Task: estimate the r2SCAN+rVV10 result for SrSn2O3 (Pcca, orthorhombic).
Answer: number of electrons in occupied 5s states per Sn atom 1.5, barycentre of the filled part of the Sn 5s band referenced to the valence band edge E_v -4.25 eV, number of electrons in occupied 5p states per Sn atom 1.3, barycentre of the filled part of the Sn 5p band referenced to the valence band edge E_v -2.63 eV, number of electrons in occupied 2p states per O atom 5.1 and barycentre of the filled part of the O 2p band referenced to the valence band edge E_v -3.09 eV

Q: What does r2SCAN+rVV10 give for Y4AuTe2Se (P2/m, monoclinic)?
A: The number of electrons in occupied 5p states per Te atom is 4.6, the centroid of the occupied Te 5p PDOS (E_F = 0) is -4.02 eV, the number of electrons in occupied 4p states per Se atom is 4.6 and the centroid of the occupied Se 4p PDOS (E_F = 0) is -4.79 eV.

Q: What does DFT (r2SCAN) give for HfZrMoNi (F-43m, cubic)?
A: The number of electrons in occupied 5d states per Hf atom is 3.0, the centroid of the occupied Hf 5d PDOS (E_F = 0) is -2.07 eV, the number of electrons in occupied 4d states per Zr atom is 3.0, the centroid of the occupied Zr 4d PDOS (E_F = 0) is -2.12 eV, the number of electrons in occupied 4d states per Mo atom is 5.6 and the centroid of the occupied Mo 4d PDOS (E_F = 0) is -1.53 eV.

Q: What does r2SCAN+rVV10 give for La6AuSe5 (C2/m, monoclinic)?
A: The number of electrons in occupied 5d states per La atom is 2.2, the centroid of the occupied La 5d PDOS (E_F = 0) is -2.87 eV, the number of electrons in occupied 4f states per La atom is 0.2, the centroid of the occupied La 4f PDOS (E_F = 0) is -2.62 eV, the number of electrons in occupied 5d states per Au atom is 9.5 and the centroid of the occupied Au 5d PDOS (E_F = 0) is -5.17 eV.

Task: estimate the r2SCAN+rVV10 result for (C12H14N2)Br2 (P-1, triclinic).
Answer: number of electrons in occupied 4p states per Br atom 5.8 and barycentre of the filled part of the Br 4p band referenced to the valence band edge E_v -0.22 eV

Task: estimate the DFT (r2SCAN) result for BaNi9P5 (P63/mmc, hexagonal).
Answer: number of electrons in occupied 5p states per Ba atom 6.0, centroid of the occupied Ba 5p PDOS (E_F = 0) -13.12 eV, number of electrons in occupied 3d states per Ni atom 8.9, centroid of the occupied Ni 3d PDOS (E_F = 0) -2.39 eV, number of electrons in occupied 3p states per P atom 3.9 and centroid of the occupied P 3p PDOS (E_F = 0) -5.07 eV

Task: estimate the r2SCAN+rVV10 result for CeP2O6F2 (P-3m1, trigonal).
Answer: number of electrons in occupied 5d states per Ce atom 1.4, barycentre of the filled part of the Ce 5d band referenced to the valence band edge E_v -3.75 eV, number of electrons in occupied 4f states per Ce atom 0.8, barycentre of the filled part of the Ce 4f band referenced to the valence band edge E_v -2.00 eV, number of electrons in occupied 3p states per P atom 1.0 and barycentre of the filled part of the P 3p band referenced to the valence band edge E_v -4.97 eV

Q: What does r2SCAN+rVV10 give for PaHIBr (R3m, rhombohedral)?
A: The number of electrons in occupied 5p states per I atom is 5.0, the centroid of the occupied I 5p PDOS (E_F = 0) is -4.49 eV, the number of electrons in occupied 4p states per Br atom is 5.2 and the centroid of the occupied Br 4p PDOS (E_F = 0) is -5.31 eV.